DFT results

When a (1 1 0)-oriented copper surface (9.0 Å thick layer) is calculated with GGA-PBE, the mean nearest-neighbor separation is 2.508 Å, the film thickness measured between the outermost atomic centers is 7.529 Å and the shortest nearest-neighbor distance is 2.492 Å.
When a (1 0 0)-oriented zirconium oxide surface in P42/nmc (14.3 Å thick layer) is calculated with GGA-PBEsol (remark: doubtful: the cells may differ in a second way, such as a distortion that only some of them made, so their differences needn't come from the stated change), the mean nearest-neighbor separation is 2.035 Å, the film thickness measured between the outermost atomic centers is 13.10 Å and the shortest nearest-neighbor distance is 1.995 Å.